Computed values

When a (10-10) surface slab of YCuPb (around 8 Å in thickness) is calculated with HSE06, the work function is 4.43 eV.
We ran PBEsol on the (100) surface of TiNi4Cu3 [I4/mmm] (3.6 Å film) and found that its work function is 4.76 eV.